First-principles data

interstitial sulfur just below the silicon-terminated (021) surface of ZrSi2 (axes c < a < b, 1.6 S atoms/nm², most stable site 2.58 to 5.16 Å deep) was studied in rev-vdW-DF2 (remark: metastable, as a structure with a displaced host atom lies over 1 eV lower), where its vertical position of S above the clean surface's outermost atoms equals -5.83 Å, its d_min(S–Si) equals 2.06 Å, its d_min(S–Zr) equals 2.63 Å and its partial charge on S from Bader analysis equals -1.57 e. the transition state for S diffusion into Si-terminated CoSi2(111) (2.0 S atoms/nm², between its most stable site up to 2.58 Å deep and that 2.58 to 5.16 Å deep) was studied in rev-vdW-DF2 (remark: the saddle leads to a state with a displaced host atom), where its vertical position of S above the clean surface's outermost atoms equals -4.66 Å, its d_min(S–Co) equals 2.03 Å and its partial charge on S from Bader analysis equals -1.29 e.